HSE06 run on HfNiSi₂ (space group P4/nmm) finished: compression modulus = 146 GPa
PBEsol run on Ge3Se5O (space group P1) finished: polycrystalline P-wave velocity = 3.074 km s⁻¹, vt (polycrystal) = 1.777 km s⁻¹, Debye temperature ΘD from the average sound velocity = 202.6 K
r²SCAN run on Rb₂PdO₂ (space group Immm) finished: average volume per atom = 17.9 A^3/atom
PET-OMAD-S (machine-learned potential) run on Y₂In₃Ga₃N₈ (space group P3m1) finished: compression modulus = 135 GPa
PET-OMat-S (machine-learned potential) run on V₄Mn₂Ir₅Ru (space group I4/mmm) (remark: doubtful: the cell and its end members may not have kept one structure) finished: formation energy referenced to the P4/mmm phases of V₂MnRu₃ and V₂MnIr₃ = -2.005 meV/atom
PET-MAD-S 1.6 (machine-learned potential) run on BaZn₂SiGe (space group Imm2) finished: Hill shear modulus = 32.99 GPa, polycrystalline Young's modulus (Hill) = 82.58 GPa, ν_VRH = 0.252, polycrystalline P-wave velocity = 4.139 km s⁻¹, vt (polycrystal) = 2.385 km s⁻¹, Debye temperature ΘD from the average sound velocity = 285.2 K
TASK run on VRuP (space group F4̄3m) finished: calculated lowest direct band-gap energy E_dir = 1.540 eV
r²SCAN run on VRhZn (space group P4/nmm) finished: electronic DOS in a window of about ±0.4 eV centered on the Fermi energy = 0.621 states/eV per atom
PBEsol run on BaHfAs₂ (space group P6₃/mmc) finished: softest optical mode frequency at q = 0 (negative if unstable) = 49.89 cm⁻¹
optB88-vdW run on PdAuIn4 (space group P4/mmm) finished: average volume per atom = 23.7 A^3/atom
optB88-vdW run on Al5P3As2 (space group Imm2) finished: E_form = -0.68 eV atom⁻¹
AM05 run on CaMg₆Sc (space group P6̄m2) finished: calculated band gap Eg = 0.00 eV